Computed values

| crystal | symmetry | theory | largest electrons' part of the Pockels coefficient [pm/V] |
|---|---|---|---|
| orthorhombic Ba5Ta2O10 | Cmc2_1, #36 | r2SCAN | 0.44 |